Simulation summary

Task: estimate the r2SCAN result for amorphous Hf67Al25Zr8 oxynitride with 48% N (remark: a learned potential made the glass).
Answer: total dielectric constant (electronic + ionic) 21.908

Task: estimate the r2SCAN result for amorphous 31B₂O₃·27.8Al₂O₃·41.3SiO₂ (remark: a learned potential made the glass).
Answer: total dielectric constant (electronic + ionic) 4.567